DFT results

Task: estimate the RPBE//rev-vdW-DF2 result for Ni(CH$_2$CHCH$_2$)(CH$_2$CCH$_2$)(ads) → Ni(CH$_2$CHCH$_2$)(ads) + CH$_2$CCH$_2$(ads) on δ-Ni$_2$Si(100) with Ni termination, axes b < a < c.
Answer: activation barrier from the adsorbed reactant 0.53 eV

Task: estimate the LDA on r²SCAN geometries result for slip by 1/3[$\bar{1}$2$\bar{1}$0] on the (10$\bar{1}$0) plane in gallium arsenide in P6$_3$mc (d = 2.31 Å between the atomic planes on either side of the cut) (remark: not checked against measurements).
Answer: unstable stacking fault energy (also relaxed sideways) 1089 mJ/m²

Task: estimate the r²SCAN result for an O atom (bonded to 2 In and 1 Zn; 3.64 Å from the defect) at interstitial H (charge +1; as a hydroxyl; nearest metals In at 2.5 Å, In at 2.7 Å, In at 2.8 Å, Zn at 2.8 Å and In at 2.9 Å) in amorphous In-Ga-Zn oxide (In:Ga:Zn = 2:1:2) (remark: such values missed their lab check; a learned potential made the glass; includes a lasting rearrangement of the glass).
Answer: quadrupole coupling C_Q of ¹⁷O 5.80 MHz and field-gradient asymmetry η 0.45

Task: estimate the r²SCAN result for vanadium (V, which isn't a vacancy) on Zr's site in monoclinic ZrO2 in P21/c (charge +1) (remark: such values missed their lab check, which had only other elements).
Answer: initial-state Zr 3d binding-energy shift from the perfect crystal (one atom 3.2 Å from the defect's centre) 0.20 eV, initial-state Zr 3d binding-energy shift from the perfect crystal (one atom 3.4 Å from the defect's centre) 0.22 eV, initial-state Zr 3d binding-energy shift from the perfect crystal (one atom 3.5 Å from the defect's centre, the lower in value of 2 sorts there) 0.07 eV, initial-state Zr 3d binding-energy shift from the perfect crystal (one atom 3.5 Å from the defect's centre, the higher in value of 2 sorts there) 0.15 eV, initial-state Zr 3d binding-energy shift from the perfect crystal (mean over 2 atoms 3.6 Å from the defect's centre) 0.07 eV and initial-state Zr 3d binding-energy shift from the perfect crystal (one atom 3.8 Å from the defect's centre) 0.37 eV

Task: estimate the PBEsol on r²SCAN geometries result for the recoil ejection of Mo from the surface of uncovered Mo(211) substrate (kick along the outward normal to the Mo atom, which has 8 Mo-Mo bonds to the surface and is outermost, 0.97 nm² cell at 0 K) (remark: the same calculation in r2SCAN missed its lab check on differences between elements' cohesive energies).
Answer: frozen-atom removal energy (to take neutral Mo far away with every atom frozen) 8.38 eV

Q: What does r²SCAN-D4//ωB97X-D3(BJ) give for gaseous ZnCpEt (name: (cyclopentadienyl)(ethyl)zinc) (remark: not checked against measurements; the ion is at best metastable)?
A: The adiabatic electron affinity (the anion is rearranged) is -0.04 eV and the anion vertical detachment energy (the anion is rearranged) is 0.97 eV.

Q: What does PBE0-D3(BJ)//ωB97X-D3(BJ) give for CF$_2$⁻ formation from C$_2$F$_3$I by gas-phase DEA with loss of neutral CFI (parent molecule: trifluoroiodoethylene) (remark: not checked against measurements)?
A: The thermochemical threshold energy at 0 K is 3.69 eV.

Q: What does ωB97M-V/SMD//B3LYP-D4 give for the aqueous etch step in which HF$_2$⁻ breaks the Si-N bond of Si(OH)$_2$-NH in silicon nitride modeled as the ring cluster Si(OH)$_2$NH(SiH$_2$NH)$_2$ (plus 3 explicit H2O, etchant conc. 1 M, proceeding associatively) (remark: this method missed its lab check; the change with temperature is unreliable; ωB97M-V's Si-N barriers are far below those from measured etch rates)?
A: The Gibbs energy barrier at 80 °C (largest rise from the reactants or any minimum reached first) is 68.9 kJ/mol and the log10 of the Eyring rate per bond in s⁻¹ (80 °C, 1 mol/L of etchant) is 2.7.

Task: estimate the PBE0-D3(BJ)/SMD//B3LYP-D4 result for the HBr + InCl$_2$(NH$_2$)(H$_2$O) reaction yielding NH$_3$ + InBrCl$_2$(H$_2$O) in water (1 M in pure H2O, no dissociation, no explicit solvent waters) (remark: checked against only a few measurements).
Answer: Gibbs energy of reaction at 25 °C -53.5 kJ/mol

Task: estimate the DD-RSH-CAM result for Ru in an interstitial position (Ru$_\text{i}$) in 2H-molybdenum disulfide in P6$_3$/mmc (remark: a lower state may be missing; a charge may not be stable; this method missed its lab check).
Answer: lowest stable charge -2 e

Task: estimate the r²SCAN result for Sn substituting for Ga (Sn$_\text{Ga}$) in gallium nitride (net charge +1 e) (remark: such values missed their lab check, which had only other elements).
Answer: initial-state Ga 2p binding-energy shift from the perfect crystal (mean over 10 atoms 3.2 Å from the defect's centre) 0.45 eV

Q: What does LC-ωPBE-D3(BJ)/SMD//B3LYP-D4 give for the aqueous cleavage of the Si-N bond of Si(NH2)2(OH)-N(SiH3)2 (a cluster model of silicon nitride) by HF (3 further explicit waters, etchant at 1 mol/L, associative path) (remark: this method missed its lab check)?
A: The Gibbs energy of the third intermediate relative to the separated reactants (adduct, 25 °C) is -65.7 kJ/mol, the Gibbs energy of the fourth intermediate relative to the separated reactants (adduct, 25 °C) is 1.4 kJ/mol, the Gibbs energy of the fifth transition state relative to the separated reactants (H transfer, 25 °C) is 5.2 kJ/mol, the Gibbs energy of the fifth intermediate relative to the separated reactants (adduct, 25 °C) is -1.8 kJ/mol, the Gibbs energy of the sixth transition state relative to the separated reactants (Si-N breaks, 25 °C) is 5.9 kJ/mol and the Gibbs energy of the product complex relative to the separated reactants (25 °C) is -64.3 kJ/mol.